First-principles data

At the HSE06 hybrid DFT level, the complex formed by a Sn substitutional on Hf and a Lu substitutional on Hf in monoclinic hafnia (charge +1, spin 1, about C1 symmetry, nucleus: O with 3 Hf at 2.14 to 2.21 Å and 1 O at 2.26 Å, 4.52 Å from the atom with the most spin) shows an isotropic ¹⁷O hyperfine coupling a of -27.7 MHz, an axial ¹⁷O hyperfine coupling b (A∥ = a + 2b) of -47.6 MHz, a quadrupole coupling eQVzz/h of ¹⁷O of -9.89 MHz, a field-gradient asymmetry η of 0.10, a net spin on the atom (in its Voronoi cell) of 0.596 electrons and a net s spin on the atom (in its PAW sphere) of 0.011 electrons.

According to PBEsol on HSE06 geometries, Ga on Zr's site next to Si on Zr's site in monoclinic ZrO2 [P21/c] (charge 0, spin 1/2, about C1 symmetry, nucleus: O with 4 Zr at 2.15 to 2.36 Å, 2.51 Å from the atom with the most spin) (remark: a lower, rearranged state exists) has an isotropic ¹⁷O hyperfine coupling a of -11.4 MHz, an axial ¹⁷O hyperfine coupling b (A∥ = a + 2b) of -8.13 MHz, a quadrupole coupling eQVzz/h of ¹⁷O of -0.90 MHz and a net spin on the atom (in its Voronoi cell) of 0.050 electrons.

At the r2SCAN on HSE06 geometries level, Ca on Al's site next to Cl on O's site in alpha-Al2O3 [R-3c] (charge +2, spin 1, about C1 symmetry, nucleus: O with 4 Al at 1.87 to 2.24 Å and 1 O at 2.11 Å, with the most spin) (remark: in a test radical the isotropic part was over 25% off the all-electron value) shows an isotropic ¹⁷O hyperfine coupling a of -42.7 MHz and an axial ¹⁷O hyperfine coupling b (A∥ = a + 2b) of -42.4 MHz.

At the DD-PBE0 on HSE06 geometries level, the complex formed by a Mg monovacancy and a Sc substitutional on Mg in MgO (magnesium oxide) (charge +2, spin 3/2, about C2v symmetry, nucleus: O with 5 Mg at 2.13 to 2.23 Å, with the most spin, mean of 2 alike) shows an isotropic ¹⁷O hyperfine coupling a of -17.0 MHz, an axial ¹⁷O hyperfine coupling b (A∥ = a + 2b) of -39.7 MHz, a quadrupole coupling eQVzz/h of ¹⁷O of -15.1 MHz and a net spin on the atom (in its Voronoi cell) of 0.806 electrons.